At the LDA level, Ca3AlGa2Si2TaO14 [No. 5] shows an average electron effective mass of 0.74 m0.
According to Stillinger-Weber (force field), HgZnSeS [Cc] (+2.4% uniaxial strain along [010]) (remark: without LO-TO splitting) has a highest optical phonon frequency at Γ of 430 cm^-1.
At the r²SCAN level, Al4BNPAs3 [No. 8] (remark: without LO-TO splitting) shows a highest optical phonon frequency at Γ of 749 cm^-1.
According to PBEsol0, ZnAgCuSiSTe3 [No. 1] (-0.8% biaxial strain in the (001) plane) (remark: doubtful: the k-points may have missed a band edge, or a crossing of bands) has a computed minimum direct band gap of 1.745 eV.
At the MACE-MPA-0 (machine-learned potential) level, Co3GeAl2 [No. 123] (remark: without LO-TO splitting) shows a highest optical phonon frequency at Γ of 363 cm^-1.
According to LDA, LuCuGa [P63/mmc] has a D(E) averaged from about 0.2 eV below to about 0.2 eV above E_F of 0.533 states/eV per atom.
At the GGA-PBEsol level, the V-Au compound V2Au [No. 12] shows a lowest optical phonon frequency at Γ (imaginary shown as negative) of 97.09 cm^-1.
At the r²SCAN level, GaAl4N3O3 [No. 25] shows an average electron effective mass of 0.35 m0.
According to GGA-PBEsol, Nb6Cu3Ag [Amm2] (-2.25% biaxial strain in the (010) plane) has a D(E) averaged from about 0.2 eV below to about 0.2 eV above E_F of 0.584 states/eV per atom, a strain energy of 16.08 meV/atom and an average in-plane stress (σ_xx + σ_yy)/2 (tensile > 0) of -7.705 GPa.
At the GGA-PBEsol level, YTeF [Cmcm] shows a ρ_calc of 5.429 g/cm^3, an average nearest-neighbour interatomic distance of 2.525 Å, a lattice constant a of 5.997 Å, a b of 11.61 Å, a lattice constant c of 4.137 Å and an average distance from the Te site to its 5 nearest neighbors of 3.115 Å.
According to r²SCAN, BAl2N3 [No. 9] (-1% biaxial strain in the (100) plane) has a strain energy of 3.369 meV/atom and an average in-plane stress (σ_xx + σ_yy)/2 (tensile > 0) of -6.275 GPa.
At the HSE06+D3 level, AgNCO [No. 63] (-2% biaxial strain in the (100) plane) (remark: doubtful: it relaxed to a cell whose proportions differ from the given one's by over 8%; without LO-TO splitting) shows a highest optical phonon frequency at Γ of 2292 cm^-1.